Task: estimate the r²SCAN result for H interstitial in amorphous In-Ga-Zn-O (In:Ga:Zn = 5:1:3) (-1 charge state, H–Zn and H–In bond lengths 1.71 and 1.90 Å, shortest H···O distance 2.58 Å) (remark: a learned potential made the glass; this method's wavenumbers just missed their lab check).
Answer: highest harmonic wavenumber of H 1418 cm-1 and Bader charge of H -0.43 e

Q: What does r²SCAN give for a substitutional H on an O site in amorphous indium zinc oxide (In/Zn = 1/5) (q = -1, d(H–Zn) = 1.61, 1.68, 2.13 Å, shortest d(H–O) = 2.50 Å) (remark: a learned potential made the glass; this method's wavenumbers just missed their lab check)?
A: The highest harmonic wavenumber of H is 1854 cm-1 and the Bader charge of H is -0.45 e.

Task: estimate the r²SCAN result for an O vacancy occupied by a single H atom in amorphous In-Ga-Zn-O (In:Ga:Zn = 3:2:1) (-1 charge state, H–Ga and H–Zn bond lengths 1.57 and 1.88 Å, shortest H···O distance 2.42 Å) (remark: a learned potential made the glass; this method's wavenumbers just missed their lab check).
Answer: highest harmonic wavenumber of H 1908 cm-1 and Bader charge of H -0.43 e

Q: What does r²SCAN give for the H_O defect, a single H in place of O, in a-InGaZnO$_{4}$ (+1 charge state, H coordinated to two Zn (1.70, 1.99 Å) and one In (2.07 Å), nearest O 2.62 Å from H) (remark: a learned potential made the glass; this method's wavenumbers just missed their lab check)?
A: The highest harmonic wavenumber of H is 1291 cm-1 and the Bader charge of H is -0.46 e.

Task: estimate the r²SCAN result for H interstitial in amorphous In-Ga-Zn-O (In:Ga:Zn = 1:1:4) (charge -1, with H bonded to Zn at 1.81 Å, Ga at 1.85 Å, Zn at 2.22 Å, and 2.44 Å from the nearest O) (remark: a learned potential made the glass; this method's wavenumbers just missed their lab check).
Answer: highest harmonic wavenumber of H 1163 cm-1 and Bader charge of H -0.50 e

Q: What does r²SCAN give for a substitutional H on an O site in amorphous indium gallium oxide (In/Ga = 1/2) (defect charge -1, H bridging two In at 1.80 and 2.11 Å, H to nearest O 2.49 Å) (remark: a learned potential made the glass; this method's wavenumbers just missed their lab check)?
A: The highest harmonic wavenumber of H is 1540 cm-1 and the Bader charge of H is -0.45 e.

Task: estimate the r²SCAN result for an O vacancy occupied by a single H atom in amorphous In-Ga-Zn-O (In:Ga:Zn = 3:1:2) (-1 charge state, H–Zn and H–In bond lengths 1.67 and 1.96 Å, shortest H···O distance 2.42 Å) (remark: a learned potential made the glass; this method's wavenumbers just missed their lab check).
Answer: highest harmonic wavenumber of H 1365 cm-1 and Bader charge of H -0.48 e

Task: estimate the r²SCAN result for an O vacancy holding one H in amorphous In-Hf oxide (In:Hf = 5:1) (charge +1, with H bonded to In at 1.86 Å, In at 2.33 Å, In at 2.42 Å, and 2.52 Å from the nearest O) (remark: a learned potential made the glass; this method's wavenumbers just missed their lab check).
Answer: highest harmonic wavenumber of H 1372 cm-1 and Bader charge of H -0.48 e

Task: estimate the r²SCAN result for H_i defect in amorphous In-Ga oxide, cation ratio In:Ga = 1:5 (q = -1, H–Ga = 1.60 Å, nearest O at 2.48 Å from H) (remark: a learned potential made the glass; this method's wavenumbers just missed their lab check).
Answer: highest harmonic wavenumber of H 1745 cm-1 and Bader charge of H -0.42 e

Q: What does r²SCAN give for an O vacancy holding one H in amorphous In-Zn oxide (In:Zn = 1:1) (charge +1, with H bonded to Zn at 1.60 Å, Zn at 1.71 Å, and 2.83 Å from the nearest O) (remark: a learned potential made the glass; this method's wavenumbers just missed their lab check)?
A: The highest harmonic wavenumber of H is 1648 cm-1 and the Bader charge of H is -0.40 e.

Q: What does r²SCAN give for an O vacancy holding one H in amorphous Ga-Zn oxide (Ga:Zn = 5:1) (charge -1, with H bonded to Zn at 1.72 Å, Ga at 1.79 Å, and 2.42 Å from the nearest O) (remark: a learned potential made the glass; this method's wavenumbers just missed their lab check)?
A: The highest harmonic wavenumber of H is 1303 cm-1 and the Bader charge of H is -0.48 e.

Q: What does r²SCAN give for an O vacancy holding one H in amorphous In-Ga-Zn oxide (In:Ga:Zn = 3:1:1) (charge -1, with H bonded to Ga at 1.66 Å, In at 2.03 Å, In at 2.37 Å, and 2.18 Å from the nearest O) (remark: a learned potential made the glass; this method's wavenumbers just missed their lab check)?
A: The highest harmonic wavenumber of H is 1480 cm-1 and the Bader charge of H is -0.49 e.